Relaxed structures from a DFT study of these cases:
- an O vacancy with added H and F near the interface of amorphous HfO2 on amorphous SiO2
- an O vacancy near the interface of amorphous HfO2 on amorphous SiO2

They can include metastable forms and reference structures, such as a clean host or a free molecule. Learned potentials proposed many of the starting structures, and made any amorphous part.

A periodic cell (FHHf40O149Si35), relaxed in r2SCAN:
226
Lattice="11 0 0 0 11 0 0 0 24.3671" pbc="T T T"
O 7.015 3.689 0.034
Si 7.973 2.374 0.147
Hf 8.035 7.357 0.101
Hf 3.287 10.775 0.214
O 1.167 3.266 0.53
O 0.731 8.722 0.462
O 7.017 1.266 0.917
Hf 4.322 7.621 0.872
O 9.293 2.812 1.024
Hf 10.596 4.645 1.129
O 1.597 0.268 1.245
O 6.241 8.014 1.177
Hf 10.791 10.354 1.284
O 9.04 8.724 1.358
O 8.703 5.844 1.451
Hf 7.276 10.102 1.458
O 3.983 0.897 1.838
O 3.4 9.278 1.887
O 9.036 0.158 1.958
Hf 2.226 2.123 2.028
O 0.639 5.916 2.261
O 4.205 3.392 2.478
O 3.467 6.728 2.463
Hf 5.67 1.968 2.681
O 0.206 1.551 2.895
O 0.224 9.133 2.936
O 5.848 10.808 2.909
O 7.39 3.027 2.965
Hf 9.259 1.919 3.076
O 9.83 4.151 3.185
Hf 7.9 5.002 3.191
Hf 1.691 7.683 3.229
O 7.555 9.134 3.266
O 1.612 3.555 3.354
Hf 9.36 8.278 3.38
Hf 3.739 10.477 3.498
Hf 4.025 5.087 3.638
O 5.987 5.514 3.617
O 2.571 1.044 3.883
O 8.218 0.615 4.346
Hf 0.389 5.036 4.298
O 8.38 6.669 4.287
O 10.966 7.145 4.405
O 2.744 8.822 4.512
O 5.381 1.712 4.627
O 2.215 6.018 4.572
Hf 6.723 10.114 4.813
Hf 1.135 2.058 4.908
O 9.995 2.38 5.15
O 4.734 10.184 5.198
O 3.93 3.913 5.307
O 9.304 9.102 5.26
O 0.304 0.226 5.476
O 7.635 4.444 5.463
O 4.497 6.353 5.55
O 6.217 8.211 5.495
Hf 6.575 6.245 5.739
O 1.302 3.909 5.771
O 10.169 5.326 5.982
Hf 9.263 0.367 6.059
Hf 9.924 7.364 6.217
Hf 4.225 8.415 6.209
Hf 4.498 2.214 6.348
Hf 2.793 5.214 6.518
O 2.436 1.61 6.571
Hf 9.081 3.643 6.592
O 7.365 10.668 6.661
O 8.123 6.935 7.022
O 0.598 8.181 7.039
Hf 1.025 10.233 6.993
O 8.534 1.806 7.263
O 2.885 9.673 7.329
O 4.903 0.583 7.519
O 5.961 2.884 7.647
O 3.318 6.976 7.573
O 10.079 10.28 7.63
O 1.218 5.602 7.838
O 0.023 3.079 7.943
O 3.43 3.739 7.894
O 5.945 5.866 7.946
O 5.125 8.825 7.996
Hf 6.853 0.877 8.229
O 8.842 4.457 8.438
Hf 1.846 2.273 8.46
O 1.1 0.39 8.655
Hf 1.678 7.477 8.669
Hf 7.899 6.296 8.941
Hf 3.983 10.451 9.007
Hf 5.152 4.21 9.069
Hf 10.863 4.69 9.12
O 9.928 6.691 9.138
Hf 4.877 7.44 9.445
O 8.265 10.777 9.389
H 7.856 2.062 9.539
O 3.368 1.466 9.556
O 6.961 7.846 9.725
O 3.158 8.512 9.694
O 0.506 8.865 9.735
Hf 10.254 10.538 9.677
O 5.867 10.761 9.708
O 3.947 5.662 10.099
O 1.362 3.519 10.199
O 6.834 5.002 10.156
O 1.115 6.214 10.264
O 5.609 2.816 10.46
Hf 7.793 3.388 10.792
Hf 7.281 9.638 10.773
O 10.585 1.029 10.927
O 9.803 3.83 10.86
Hf 10.514 7.544 10.966
O 9.339 9.184 11.008
O 5.129 8.492 11.263
O 3.859 10.741 11.309
Hf 4.083 1.794 11.496
O 8.846 6.459 11.54
Hf 0.243 2.654 11.713
Hf 2.348 5.457 11.767
F 3.538 3.782 11.935
Si 4.223 9.453 12.213
O 7.333 10.982 12.197
O 2.141 1.676 12.34
O 7.694 2.579 12.534
O 0.847 7.012 12.491
O 7.325 8.195 12.819
O 1.001 4.341 12.926
O 2.843 8.976 12.921
O 5.336 1.542 12.975
Si 8.383 6.956 13.001
Si 6.927 1.252 13.096
O 3.449 6.265 13.17
O 5.247 9.757 13.46
O 9.707 7.602 13.701
O 0.248 2.266 13.845
Si 1.62 1.367 13.865
O 7.745 5.818 13.94
Si 0.247 7.14 14.011
Si 6.319 8.704 14.04
O 1.296 10.806 14.044
Si 2.085 9.417 14.286
O 9.538 4.038 14.394
Si 0.182 4.15 14.461
Si 4.381 6.229 14.477
O 5.533 7.375 14.487
O 7.432 0.987 14.614
O 4.994 4.725 14.599
O 0.363 5.784 14.812
O 0.994 8.34 14.757
O 2.733 1.837 14.915
Si 8.338 4.847 15.113
O 7.284 9.389 15.144
O 3.173 9.558 15.452
O 7.16 3.912 15.726
Si 7.795 10.854 15.683
Si 5.549 3.925 15.906
O 3.599 6.491 15.886
O 0.623 3.672 15.957
O 4.979 2.418 16.053
O 9.363 10.917 16.121
O 8.877 5.776 16.334
Si 3.48 1.908 16.355
O 0.51 1.226 16.955
Si 3.474 9.925 16.981
O 7.022 0.148 17.066
O 3.403 0.515 17.139
Si 1.012 2.774 17.221
O 4.947 4.673 17.227
O 2.622 2.883 17.32
Si 4.304 6.163 17.315
O 4.986 9.561 17.337
Si 10.115 0.527 17.428
O 5.605 7.072 17.582
Si 9.042 5.724 17.939
O 2.526 9.09 17.98
Si 6.252 10.186 18.083
O 9.269 1.681 18.21
O 8.947 4.205 18.44
O 10.383 6.486 18.423
O 3.229 6.512 18.468
O 0.351 3.227 18.633
O 7.123 8.913 18.576
O 10.346 10.385 18.551
O 7.861 6.435 18.731
Si 6.611 7.394 18.792
Si 9.79 2.985 19.026
Si 2.68 7.92 19.093
O 5.909 0.068 19.387
O 1.259 7.67 19.745
Si 10.739 7.184 19.84
Si 9.85 10.103 20.074
O 5.937 7.124 20.234
O 9.857 8.496 20.225
O 3.695 8.441 20.26
O 8.369 10.673 20.379
Si 6.939 0.392 20.585
O 9.577 2.841 20.631
O 7.126 1.984 20.703
O 10.537 6.111 21.048
O 10.851 10.862 21.113
Si 4.705 7.556 21.176
Si 8.244 2.782 21.557
O 3.859 6.284 21.703
O 7.688 4.255 21.907
O 6.243 10.879 21.943
O 5.357 8.43 22.392
O 0.954 1.867 22.535
Si 0.389 0.327 22.562
Si 10.665 6.567 22.607
O 1.03 7.506 22.559
O 5.138 4.227 22.668
O 2.537 4.119 22.754
Si 3.816 5.145 22.871
O 1.701 10.293 22.885
O 8.453 2.012 22.988
Si 6.107 9.72 23.027
Si 6.644 4.614 23.104
O 9.402 7.426 23.076
Si 1.918 2.799 23.471
O 6.783 6.145 23.51
Si 1.566 8.694 23.478
O 10.776 5.343 23.671
O 10.407 0.041 23.784
O 3.149 8.651 23.845
O 7.506 9.37 23.766
O 3.055 1.8 24.07
O 3.886 5.934 24.274
O 5.255 10.288 24.302

A periodic cell (FHHf40O149Si35, charge +2), relaxed in r2SCAN:
226
Lattice="11 0 0 0 11 0 0 0 24.3671" pbc="T T T"
O 7.008 3.692 0.097
Hf 8.005 7.372 0.104
Si 7.959 2.374 0.176
Hf 3.245 10.77 0.25
O 0.704 8.68 0.471
O 1.129 3.283 0.571
Hf 4.301 7.613 0.879
O 7.009 1.271 0.978
O 9.284 2.814 1.056
Hf 10.582 4.675 1.14
O 6.214 8.047 1.2
O 1.544 0.257 1.303
Hf 10.752 10.301 1.252
O 9.024 8.721 1.389
O 8.682 5.87 1.488
Hf 7.252 10.096 1.473
O 3.943 0.891 1.891
O 3.346 9.262 1.932
O 9.038 0.154 1.982
Hf 2.187 2.117 2.052
O 0.629 5.937 2.297
O 4.223 3.393 2.503
O 3.461 6.713 2.489
Hf 5.662 1.958 2.693
O 5.808 10.781 2.934
O 0.203 1.6 2.98
O 7.37 3.047 3.004
O 0.207 9.135 2.961
Hf 9.242 1.929 3.059
O 9.814 4.174 3.218
Hf 7.882 5.016 3.193
Hf 1.683 7.696 3.241
O 7.54 9.12 3.286
O 1.64 3.579 3.391
Hf 9.359 8.289 3.417
Hf 3.704 10.472 3.528
Hf 4.01 5.071 3.642
O 5.971 5.533 3.67
O 2.563 1.053 3.964
O 8.162 0.62 4.339
Hf 0.396 5.054 4.307
O 8.349 6.679 4.362
O 10.955 7.163 4.457
O 2.224 6.023 4.614
O 2.749 8.789 4.56
O 5.37 1.683 4.659
Hf 6.687 10.098 4.801
Hf 1.101 2.061 4.942
O 9.971 2.373 5.173
O 4.696 10.183 5.248
O 3.917 3.897 5.343
O 9.252 9.118 5.321
O 7.587 4.439 5.506
O 6.183 8.213 5.521
O 0.263 0.229 5.606
O 4.497 6.343 5.651
O 1.29 3.9 5.809
Hf 6.588 6.257 5.751
Hf 9.213 0.399 6.019
O 10.158 5.327 5.974
Hf 4.186 8.404 6.212
Hf 4.414 2.17 6.317
Hf 9.854 7.353 6.264
Hf 9.076 3.683 6.548
Hf 2.789 5.226 6.535
O 2.382 1.553 6.671
O 7.336 10.619 6.675
O 8.368 1.873 7.119
O 8.1 6.804 7.147
O 0.411 8.341 7.137
Hf 0.907 10.355 7.221
O 2.723 9.594 7.504
O 4.805 0.543 7.563
O 5.891 2.787 7.691
O 1.173 5.766 7.747
O 3.334 6.95 7.688
O 9.884 10.508 7.819
O 3.428 3.748 7.938
O 5.073 8.806 8.003
Hf 6.788 0.88 8.095
O 0.145 3.085 8.065
O 5.913 5.792 8.122
Hf 1.926 2.302 8.55
O 9.014 4.363 8.474
Hf 1.658 7.642 8.643
O 0.968 0.508 8.896
Hf 5.187 4.153 9.088
Hf 0.006 4.79 9.106
Hf 7.914 6.113 9.13
Hf 4.051 10.375 9.066
O 9.932 6.702 9.161
Hf 4.812 7.345 9.409
O 8.276 1.099 9.566
O 6.08 10.566 9.6
O 3.381 1.391 9.676
O 6.833 7.664 9.769
O 3.15 8.499 9.785
O 0.419 9.037 9.836
Hf 10.109 10.836 9.779
O 7.09 4.415 10.036
O 4.027 5.566 10.221
O 1.173 6.333 10.216
O 1.543 3.624 10.279
Hf 8.459 2.896 10.493
O 5.4 2.724 10.603
O 9.066 9.289 10.693
O 10.046 4.052 10.928
Hf 10.481 7.63 10.925
Hf 7.04 9.395 10.951
O 10.276 1.402 11.06
H 5.982 3.074 11.302
O 8.668 6.517 11.345
O 5.077 8.391 11.335
O 3.999 10.669 11.333
Hf 3.929 1.686 11.662
Hf 0.428 2.817 11.814
Hf 2.415 5.511 11.771
F 3.458 3.723 12.128
O 7.676 2.485 12.225
O 7.249 10.887 12.184
Si 4.172 9.37 12.289
O 2.026 1.517 12.432
O 0.901 7.009 12.425
O 7.249 8.154 12.839
Si 8.332 6.917 12.873
O 2.727 9.08 12.944
Si 6.953 1.235 13.014
O 5.357 1.55 12.996
O 1.042 4.407 13.022
O 3.494 6.34 13.189
O 9.733 7.675 13.291
O 5.189 9.657 13.538
O 0.251 2.353 13.933
O 7.839 5.811 13.899
Si 0.201 7.16 13.892
Si 1.527 1.349 14.017
Si 6.309 8.666 14.141
O 1.138 10.812 14.199
Si 1.978 9.436 14.35
O 7.54 1.027 14.508
O 9.496 3.952 14.484
Si 0.131 4.184 14.529
Si 4.371 6.225 14.541
O 4.926 4.701 14.627
O 5.593 7.313 14.615
O 0.88 8.335 14.724
O 0.11 5.851 14.752
O 2.731 1.814 14.953
Si 8.319 4.841 15.138
O 7.339 9.429 15.112
O 3.079 9.543 15.492
Si 7.844 10.915 15.634
O 7.112 3.922 15.701
Si 5.511 3.926 15.941
O 3.561 6.496 15.927
O 0.671 3.826 16.015
O 4.952 2.416 16.109
O 9.398 10.966 16.101
Si 3.453 1.91 16.421
O 8.805 5.796 16.351
O 0.485 1.335 16.923
O 7.039 0.222 16.991
Si 3.467 9.928 17.004
O 3.33 0.514 17.188
O 5.022 9.643 17.206
Si 1 2.865 17.264
O 4.953 4.707 17.256
Si 10.12 0.588 17.424
O 2.612 2.918 17.361
Si 4.259 6.173 17.372
O 5.503 7.145 17.665
Si 8.983 5.749 17.959
O 2.593 9.065 18.032
Si 6.27 10.247 18.007
O 9.251 1.72 18.207
O 10.328 6.51 18.425
O 8.897 4.233 18.466
O 3.172 6.472 18.527
O 7.127 8.963 18.502
O 10.371 10.444 18.542
O 0.315 3.282 18.67
O 7.793 6.462 18.73
Si 6.582 7.468 18.811
Si 9.75 3.018 19.049
Si 2.662 7.897 19.152
O 5.914 0.112 19.319
Si 10.693 7.211 19.838
O 1.212 7.695 19.751
Si 9.844 10.14 20.054
O 9.819 8.533 20.202
O 5.971 7.26 20.291
O 3.65 8.413 20.343
O 8.365 10.721 20.344
Si 6.913 0.39 20.558
O 9.527 2.843 20.65
O 7.068 1.979 20.754
O 10.485 6.141 21.052
O 10.845 10.873 21.116
Si 4.702 7.557 21.233
Si 8.201 2.775 21.585
O 3.901 6.238 21.716
O 6.205 10.794 21.878
O 7.658 4.248 21.957
O 5.31 8.391 22.506
Si 0.365 0.33 22.568
O 0.927 1.871 22.573
Si 10.635 6.586 22.608
O 1.013 7.509 22.556
O 2.511 4.115 22.79
O 5.115 4.185 22.752
Si 3.804 5.124 22.901
O 1.676 10.298 22.922
O 8.421 2.003 23.022
Si 6.069 9.723 23.043
O 9.38 7.451 23.096
Si 6.62 4.6 23.157
Si 1.882 2.806 23.509
Si 1.544 8.688 23.485
O 6.756 6.133 23.566
O 10.747 5.37 23.689
O 10.374 0.027 23.782
O 7.474 9.395 23.798
O 3.119 8.66 23.884
O 2.999 1.808 24.153
O 3.851 5.935 24.296
O 5.22 10.342 24.302

A periodic cell (FHHf40O149Si35, charge +2), relaxed in r2SCAN:
226
Lattice="11 0 0 0 11 0 0 0 24.3671" pbc="T T T"
O 7.048 3.703 0.099
Hf 8.042 7.371 0.105
Si 8.01 2.388 0.185
Hf 3.293 10.744 0.251
O 0.811 8.658 0.486
O 1.201 3.287 0.571
O 7.059 1.261 0.948
Hf 4.35 7.586 0.906
O 9.331 2.83 1.074
Hf 10.632 4.656 1.129
O 6.26 8.027 1.224
Hf 10.809 10.279 1.235
O 1.589 0.251 1.309
O 9.074 8.727 1.366
O 8.735 5.858 1.466
Hf 7.295 10.098 1.454
O 3.985 0.867 1.886
O 3.388 9.244 1.914
O 9.103 0.157 1.958
Hf 2.249 2.118 2.058
O 0.67 5.915 2.295
O 4.233 3.352 2.488
O 3.469 6.688 2.496
Hf 5.696 1.938 2.689
O 5.849 10.78 2.915
O 0.265 1.637 2.985
O 7.413 3.012 2.974
O 0.234 9.116 2.955
Hf 9.297 1.913 3.057
Hf 7.906 4.975 3.138
O 9.843 4.167 3.227
Hf 1.691 7.661 3.221
O 7.586 9.131 3.266
O 1.738 3.605 3.417
Hf 9.382 8.269 3.375
Hf 3.725 10.461 3.511
Hf 3.961 5.019 3.641
O 5.967 5.472 3.61
O 2.601 1.048 3.954
O 8.201 0.603 4.314
Hf 0.413 5.034 4.318
O 8.343 6.659 4.301
O 10.933 7.122 4.425
O 2.758 8.78 4.527
O 5.408 1.695 4.649
O 2.215 6.022 4.635
Hf 6.709 10.093 4.784
Hf 1.156 2.043 4.964
O 10.019 2.341 5.172
O 4.721 10.179 5.215
O 9.301 9.1 5.284
O 3.925 3.902 5.365
O 7.623 4.411 5.436
O 6.183 8.192 5.443
O 0.336 0.192 5.61
Hf 6.556 6.229 5.59
O 4.505 6.316 5.606
O 1.283 3.906 5.837
Hf 9.268 0.36 5.984
O 10.185 5.312 6.026
Hf 4.17 8.381 6.147
Hf 9.819 7.313 6.212
Hf 4.463 2.184 6.323
Hf 9.071 3.642 6.524
O 2.455 1.641 6.641
Hf 2.777 5.189 6.583
O 7.368 10.587 6.654
O 8.383 1.827 7.069
O 8.026 6.751 7.059
O 0.455 8.094 7.122
Hf 0.884 10.13 7.157
O 2.812 9.69 7.347
O 4.903 0.534 7.527
O 3.217 7.016 7.539
O 5.933 2.826 7.677
O 9.878 10.406 7.725
O 3.429 3.705 7.963
O 1.257 5.554 8.038
O 5.104 8.766 7.959
Hf 6.856 0.871 8.073
O 0.069 3.018 8.079
O 5.784 5.691 8.15
Hf 1.873 2.243 8.527
O 8.841 4.236 8.467
O 1.032 0.405 8.709
Hf 1.634 7.469 8.767
Hf 7.791 6.013 8.948
Hf 4.014 10.339 8.942
Hf 5.126 4.01 9.176
Hf 10.847 4.641 9.22
O 9.785 6.504 9.258
Hf 4.846 7.329 9.353
O 8.392 1.11 9.579
O 3.43 1.367 9.592
O 0.387 8.969 9.624
O 6.08 10.546 9.648
O 3.152 8.482 9.69
Hf 10.146 10.779 9.7
O 6.897 7.571 9.803
O 3.836 5.666 10.021
H 6.045 1.119 10.227
O 6.89 4.505 10.159
O 5.945 2.113 10.295
O 1.448 3.601 10.345
O 1.075 6.343 10.522
Hf 8.085 2.885 10.558
O 9.033 9.298 10.641
O 9.858 3.791 10.912
Hf 10.361 7.691 10.915
O 10.78 1.038 11.036
Hf 7.04 9.32 11.026
F 4.036 3.625 11.212
O 5.085 8.319 11.287
O 3.824 10.552 11.312
Hf 2.457 5.187 11.507
Hf 4.046 1.549 11.57
Hf 0.238 2.675 11.946
O 8.907 6.661 11.886
O 7.276 10.891 12.149
Si 4.138 9.25 12.24
O 2.281 1.925 12.412
O 7.881 2.405 12.419
O 0.301 7.903 12.6
O 5.41 1.557 12.954
O 1.01 4.403 13.004
O 3.441 5.94 13.028
O 7.217 8.218 12.989
O 2.875 8.662 13.044
Si 6.994 1.194 13.06
Si 8.344 7.049 13.332
O 5.172 9.727 13.421
O 0.226 1.912 13.799
Si 1.743 1.423 13.922
O 1.922 10.851 13.953
O 7.663 5.845 14.15
O 9.633 4.191 14.245
Si 0.002 7.644 14.161
Si 6.134 8.678 14.185
O 9.395 7.798 14.317
Si 4.289 6.05 14.405
O 5.335 7.311 14.434
Si 2.256 9.355 14.398
Si 0.213 4.618 14.47
O 7.439 0.914 14.578
O 5.019 4.609 14.595
O 0.408 6.193 14.697
O 2.73 2.147 14.939
O 0.904 8.7 14.968
Si 8.369 4.753 15.135
O 7.03 9.397 15.315
O 3.358 9.341 15.567
O 7.19 3.786 15.712
O 0.692 3.907 15.826
O 3.439 6.298 15.774
Si 7.669 10.862 15.765
Si 5.576 3.902 15.959
O 9.226 10.92 16.229
O 4.917 2.446 16.259
Si 3.369 2.007 16.425
O 9.101 5.436 16.396
O 0.307 1.464 16.846
O 3.06 0.527 16.959
O 6.862 0.3 17.081
Si 0.886 2.979 17.137
Si 3.352 9.956 17.066
O 5.062 4.823 17.208
Si 4.187 6.203 17.225
Si 10.011 0.671 17.447
O 2.489 2.963 17.39
O 5.291 7.362 17.46
O 4.789 9.858 17.698
Si 8.913 5.718 17.972
O 2.374 9.077 17.992
O 9.151 1.817 18.238
O 7.598 6.558 18.192
Si 6.181 10.389 18.21
O 3.087 6.47 18.379
O 0.146 3.502 18.48
O 10.183 6.554 18.49
Si 6.433 7.536 18.597
O 7.02 9.047 18.559
O 10.371 10.574 18.582
O 8.692 4.343 18.779
Si 9.678 3.113 19.072
Si 2.591 7.874 19.066
O 5.972 0.273 19.522
O 1.194 7.608 19.757
Si 10.652 7.231 19.871
O 5.905 7.129 20.077
Si 9.893 10.203 20.09
O 3.633 8.376 20.219
O 9.845 8.596 20.224
O 8.433 10.793 20.448
Si 7.022 0.531 20.701
O 9.681 2.871 20.687
O 7.202 2.12 20.817
O 10.45 6.159 21.081
Si 4.726 7.559 21.099
O 10.955 10.881 21.121
Si 8.367 2.867 21.639
O 3.951 6.281 21.723
O 7.832 4.339 22.031
O 6.336 10.996 22.056
O 5.411 8.505 22.253
Si 0.457 0.323 22.578
O 1.012 1.863 22.59
Si 10.678 6.586 22.626
O 1.064 7.492 22.554
O 5.212 4.212 22.682
O 2.606 4.109 22.788
Si 3.89 5.136 22.88
O 1.762 10.278 22.941
Si 6.121 9.745 23.014
O 8.556 2.055 23.054
O 9.448 7.465 23.139
Si 6.695 4.63 23.156
Si 1.97 2.807 23.515
Si 1.632 8.653 23.484
O 6.768 6.167 23.568
O 10.803 5.354 23.686
O 10.446 0 23.769
O 7.504 9.359 23.787
O 3.213 8.607 23.854
O 3.072 1.798 24.166
O 3.942 5.908 24.299
O 5.256 10.268 24.31

A periodic cell (FHHf40O149Si35, charge +2), relaxed in r2SCAN:
226
Lattice="11 0 0 0 11 0 0 0 24.3671" pbc="T T T"
O 7.032 3.693 0.095
Hf 8.037 7.366 0.117
Si 8.005 2.385 0.183
Hf 3.28 10.748 0.235
O 0.801 8.667 0.506
O 1.192 3.284 0.569
O 7.044 1.258 0.938
Hf 4.347 7.599 0.894
O 9.32 2.822 1.078
Hf 10.616 4.649 1.132
O 6.257 8.028 1.239
O 1.582 0.257 1.3
Hf 10.796 10.297 1.257
O 9.056 8.725 1.385
O 8.729 5.842 1.463
Hf 7.279 10.087 1.47
O 3.972 0.877 1.871
O 3.379 9.252 1.9
O 9.078 0.157 1.974
Hf 2.23 2.118 2.053
O 0.663 5.913 2.29
O 4.222 3.368 2.478
O 3.466 6.697 2.481
Hf 5.687 1.945 2.635
O 5.832 10.78 2.906
O 0.241 1.602 2.983
O 7.401 3.016 2.967
O 0.225 9.129 2.965
Hf 9.277 1.908 3.078
O 9.838 4.163 3.231
Hf 7.906 4.977 3.152
Hf 1.67 7.661 3.193
O 7.576 9.162 3.301
O 1.686 3.583 3.414
Hf 9.364 8.293 3.4
Hf 3.721 10.469 3.495
Hf 3.988 5.044 3.625
O 5.973 5.491 3.606
O 2.591 1.05 3.947
O 8.196 0.615 4.348
Hf 0.403 5.034 4.318
O 8.342 6.672 4.302
O 10.933 7.125 4.42
O 2.754 8.778 4.502
O 5.42 1.673 4.595
O 2.215 6.018 4.615
Hf 6.685 10.136 4.819
Hf 1.136 2.039 4.956
O 10.003 2.356 5.185
O 4.688 10.211 5.228
O 3.93 3.891 5.344
O 9.305 9.105 5.306
O 7.633 4.432 5.43
O 6.156 8.211 5.43
O 0.307 0.208 5.624
O 4.5 6.313 5.576
Hf 6.565 6.251 5.61
O 1.292 3.912 5.836
Hf 9.228 0.379 6.048
O 10.201 5.317 6.047
Hf 4.139 8.383 6.11
Hf 9.839 7.324 6.218
Hf 4.48 2.148 6.253
Hf 9.065 3.646 6.539
Hf 2.789 5.183 6.534
O 2.463 1.654 6.609
O 7.324 10.653 6.691
O 8.046 6.788 7.05
O 0.488 8.072 7.124
Hf 0.87 10.127 7.148
O 8.409 1.841 7.166
O 2.803 9.69 7.354
O 5.973 2.865 7.527
O 3.233 7.014 7.522
O 4.899 0.575 7.555
O 9.864 10.336 7.73
O 5.116 8.766 7.907
O 3.456 3.732 7.981
O 0.067 3.044 8.056
O 1.359 5.522 8.12
O 5.832 5.736 8.104
Hf 6.816 0.924 8.213
Hf 1.876 2.249 8.478
O 8.843 4.264 8.472
O 0.973 0.442 8.66
Hf 1.651 7.49 8.778
Hf 7.83 6.053 8.945
Hf 4.032 10.354 8.947
Hf 5.251 3.921 9.085
Hf 10.844 4.625 9.235
H 3.082 5.357 9.2
O 9.84 6.515 9.244
Hf 4.91 7.376 9.268
O 3.38 1.333 9.538
O 8.441 1.103 9.648
O 0.417 8.965 9.634
O 6.088 10.455 9.614
O 3.187 8.478 9.671
Hf 10.133 10.771 9.701
O 6.924 7.61 9.772
O 3.697 5.667 9.899
O 5.953 2.227 10.067
O 6.913 4.607 10.16
O 1.453 3.589 10.345
Hf 8.014 2.894 10.577
O 1.098 6.325 10.565
O 9.047 9.276 10.64
O 9.872 3.703 10.89
Hf 10.382 7.691 10.922
Hf 7.045 9.34 11.02
O 10.891 0.909 11.085
F 4.031 3.694 11.186
O 5.098 8.286 11.262
O 3.886 10.568 11.272
Hf 4.194 1.589 11.428
Hf 2.355 5.129 11.648
Hf 0.28 2.588 11.895
O 8.936 6.634 11.878
Si 4.163 9.253 12.194
O 7.364 10.875 12.177
O 2.405 1.944 12.356
O 7.887 2.42 12.435
O 0.335 7.865 12.603
O 5.461 1.551 12.893
O 0.994 4.389 13.017
O 3.462 5.925 13.041
O 7.237 8.191 12.979
O 2.899 8.666 13.002
Si 7.032 1.177 13.061
Si 8.365 7.03 13.321
O 5.207 9.716 13.376
O 0.338 1.915 13.768
Si 1.869 1.442 13.86
O 2.019 10.868 13.941
O 7.681 5.828 14.142
Si 0.027 7.629 14.163
Si 6.156 8.67 14.164
O 9.635 4.161 14.28
O 9.418 7.779 14.308
Si 4.318 6.045 14.422
O 5.352 7.309 14.435
Si 2.295 9.356 14.365
Si 0.203 4.594 14.505
O 7.439 0.926 14.595
O 5.044 4.604 14.616
O 0.425 6.172 14.705
O 2.803 2.186 14.913
O 0.935 8.707 14.935
Si 8.374 4.753 15.152
O 7.041 9.397 15.297
O 3.39 9.299 15.543
O 7.205 3.794 15.751
O 0.708 3.887 15.847
O 3.453 6.29 15.78
Si 7.677 10.856 15.765
Si 5.59 3.897 15.987
O 9.235 10.91 16.227
O 4.95 2.433 16.286
Si 3.398 1.994 16.409
O 9.111 5.464 16.396
O 3.072 0.502 16.895
O 0.32 1.439 16.857
Si 3.368 9.934 17.034
O 6.877 0.282 17.09
Si 0.906 2.946 17.152
O 5.057 4.812 17.231
Si 4.187 6.195 17.239
O 2.51 2.927 17.392
Si 10.016 0.656 17.45
O 5.295 7.349 17.474
O 4.795 9.85 17.689
Si 8.926 5.724 17.977
O 2.382 9.069 17.968
O 9.16 1.809 18.237
O 7.603 6.547 18.215
Si 6.183 10.377 18.214
O 3.078 6.468 18.383
O 0.171 3.473 18.497
O 10.194 6.562 18.495
Si 6.435 7.524 18.613
O 7.018 9.036 18.575
O 10.363 10.558 18.589
O 8.717 4.337 18.765
Si 9.691 3.102 19.073
Si 2.59 7.88 19.06
O 5.962 0.266 19.523
O 1.195 7.631 19.762
Si 10.656 7.237 19.879
O 5.902 7.116 20.091
Si 9.88 10.198 20.098
O 3.64 8.382 20.207
O 9.837 8.591 20.239
O 8.419 10.789 20.447
Si 7.009 0.528 20.704
O 9.672 2.868 20.689
O 7.191 2.116 20.818
O 10.455 6.158 21.082
Si 4.717 7.558 21.1
O 10.933 10.885 21.131
Si 8.357 2.867 21.638
O 3.93 6.286 21.719
O 7.819 4.338 22.031
O 6.326 10.992 22.06
O 5.401 8.499 22.258
Si 0.434 0.327 22.588
O 0.99 1.867 22.592
Si 10.667 6.578 22.632
O 1.047 7.493 22.57
O 5.198 4.22 22.679
O 2.591 4.114 22.786
Si 3.875 5.142 22.878
O 1.738 10.281 22.946
Si 6.116 9.74 23.018
O 8.55 2.054 23.052
O 9.435 7.455 23.143
Si 6.683 4.63 23.158
Si 1.956 2.808 23.509
Si 1.611 8.657 23.496
O 6.758 6.164 23.58
O 10.791 5.343 23.687
O 10.428 0.003 23.784
O 3.196 8.612 23.847
O 7.495 9.352 23.793
O 3.064 1.798 24.146
O 3.931 5.918 24.294
O 5.243 10.257 24.311
